Simulation summary

[TPSS] Sb2SeTe2, P-on-Se substitution in a sheet, 25% P (remark: doubtful): net spin moment of the cell = 0.001 μB, largest spin moment on one atom = 0.000 μB
[PBE] (110)-oriented W6Mo surface (C2/m), 13.0 Å film (remark: doubtful: it includes the strain energy of another functional's geometry): surface energy = 3.54 J/m2
[PBE+D4] BiAlS3 (P3m1), freestanding sheet, 1 layer (remark: doubtful): ionization potential = 5.09 eV
[PBE0@PBE] SnPtS4, freestanding sheet: calculated band gap = 2.77 eV
[rVV10] In2SeS (R3m), sheet, 3 layers (remark: doubtful): electron affinity = 5.27 eV
[r2SCAN] ThSbTe (P4/nmm), Y-on-Th substitution, 1 in 8: substitution energy = -0.50 eV
[HSE06+D3(BJ)] AlGaMgO4 (R3m), N-on-O substitution (next to 1 Ga and 3 Mg), 25% N: calculated widest gap near the Fermi level = 1.133 eV, calculated gap between filled and empty levels = 0.000 eV, net spin moment of the cell = 1 μB, largest spin moment on one atom = 0.718 μB
[r2SCAN+rVV10] Sn (I4/mmm): bulk modulus = 41 GPa [experiment: Sn (β (white tin), I41/amd): bulk modulus = 54.18 GPa]
[r2SCAN] (110)-oriented chalcopyrite AgGaS2 surface (I-42d), 6.0 Å film: electron affinity = 3.81 eV
[MACE-MPA-0 (machine-learned potential)] zircon-type ThSiO4: bulk modulus = 157 GPa
[rev-vdW-DF2] C (R-3m): lattice constant a = 2.465 Å, lattice constant c = 20.43 Å, density = 2.226 g/cm³, mean distance to the nearest neighbour = 1.423 Å, mean spacing of the layers = 3.405 Å [experiment: C (phase not stated): density = 2.2 g/cm³ (293 K, solid carbon)]
[revPBE] CdZnTe2, slab model of the (110) surface, about 9 Å thick: electron affinity = 3.41 eV
[PBE] ZrTiSnSiO8 (I-4m2) (remark: doubtful: the cell and its end members may not have kept one structure): energy of mixing from Zr2SnSiO8 and Ti2SnSiO8 in the I-4m2 structure = 34.92 meV/atom
[SevenNet-0+D3(BJ) (machine-learned potential)] SnSi2CGe2 (P3m1), Sb-on-Ge substitution (next to 3 Si and 1 Sn), 1 in 8: substitution energy = 0.51 eV
[HSE06] HfSnS2Se2 (Pm), freestanding sheet, 2 layers (remark: doubtful): electron affinity = 6.08 eV
[AM05] GeSi11 (P1) (remark: doubtful: the k-points may have missed a band edge, or a crossing of bands): calculated widest gap near the Fermi level = 0.544 eV, calculated gap between filled and empty levels = 0.544 eV
[MACE-MPA-0 (machine-learned potential)] AlB3As4 (P-43m): energy of mixing from BAs and AlAs in the F-43m structure = 217.8 meV/atom
[PBE] Si7Ge4Sn3 (Cm): calculated band gap = 0.26 eV
[r2SCAN+rVV10] Bi3SbSeTe5 (Cm), freestanding sheet, 1 layer: calculated smallest direct gap = 1.343 eV
[revPBE] TiO2(B) (C2/m): formation energy = -2.97 eV/atom [experiment: TiO2 (phase not stated): formation enthalpy = -944 kJ/mol, or -3.261 eV/atom (298 K)]
[PBEsol] Ti4AlN3 (P63/mmc), O-on-N substitution (site 2 of 2), 16.7% O: lattice constant a = 2.967 Å, lattice constant c = 23.36 Å, mean distance from the doped site to its 6 nearest neighbours = 2.184 Å, change in volume per atom = 0.573 %
[HSE06] Ge2SiH, freestanding sheet, with Br for the outermost H: calculated band gap = 1.42 eV
[PBE+D3(BJ)] Bi2PCl2I (Pmn21), freestanding sheet, 2 layers: cleavage energy = 0.31 J/m2
[rev-vdW-DF2] FeVTe4 (P-6m2): lattice constant a = 3.582 Å, lattice constant c = 13.09 Å